DFT results

Within r2SCAN+U, CrFe3O16V4 (space group C2) is found to have a computed band-gap energy of 2.12 eV.
Within HSE06, AlNaO4Si (space group I-4) is found to have a computed band-gap energy of 6.77 eV.
Within HSE06, Cu6S9Si2Sn (space group Cc) is found to have a computed band-gap energy of 1.50 eV.
FeSn22SbO48 (space group Cmm2) was studied in r2SCAN, where its computed band-gap energy equals 1.51 eV.
Within DD-RSH-CAM with spin-orbit coupling, Ca2SiSe4 (space group Pnma) is found to have a computed band-gap energy of 4.20 eV.
Within r2SCAN, Ba4Cu3O8 (space group Cmcm) is found to have a computed band-gap energy of 1.00 eV.
Within r2SCANh, trirutile zinc tantalate is found to have a computed band-gap energy of 4.31 eV. In experiments on ZnTa2O6 (Pbcn), the band gap is 4.36 eV.
In16PbS16Se7 (space group C2) was studied in HSE06, where its computed band-gap energy equals 1.87 eV.